DFT results

When TiCo4Al3 in I4/mmm (P = 12 GPa) is calculated with r²SCAN, the density of states within about 0.2 eV of the Fermi level is 0.453 states/eV per atom, the spin polarisation near the Fermi level is 74.53 % and the largest spin moment on one atom is 0.462 μB.

When W2Ga3 in P-1 (lattice fixed to that of V2Ga3) is calculated with r2SCAN-L, the density of states within about 0.2 eV of the Fermi level is 0.509 states/eV per atom.

We ran WC on ZrTaNb in P3m1 (-1.2% biaxial strain in the (0001) plane) and found that its density of states within about 0.2 eV of the Fermi level is 1.351 states/eV per atom, its mean Fermi velocity is 3.017 10⁵ m/s, its energy relative to the unstrained cell is 3.539 meV/atom and its mean in-plane stress, positive in tension is -2.677 GPa.

We ran HSE12s on alpha-As (P = 2 GPa) and found that its density of states within about 0.2 eV of the Fermi level is 0.040 states/eV per atom.

When CaNi2Sb2 in C2/m is calculated with HSE06, the density of states within about 0.2 eV of the Fermi level is 0.350 states/eV per atom.

We ran PBEsol on RuSn2 in I4/mcm (-2.4% uniaxial deformation along [100]) and found that its density of states within about 0.2 eV of the Fermi level is 0.600 states/eV per atom, its energy relative to the unstrained cell is 6.366 meV/atom and its uniaxial stress, positive in tension is -4.352 GPa.

When InMn2Rh3 in P4/mmm (+0.8% uniaxial strain along [001]) is calculated with LDA (VWN), the density of states within about 0.2 eV of the Fermi level is 0.632 states/eV per atom, the spin polarisation near the Fermi level is 75.47 % and the largest spin moment on one atom is 3.356 μB.

We ran LDA on TaHf2S4Se2 in P3m1 and found that its density of states within about 0.2 eV of the Fermi level is 0.358 states/eV per atom.